compound & space group & system & theory & mean EB(Rh 3d5/2) with the core hole included [eV] & largest Rh 3d5/2 core-level shift between any two sites [eV] \\
\hline
Rh3Te8 & R-3, rhombohedral & element: Rh & r²SCAN, with a core hole & 307.54 & 0.00 \\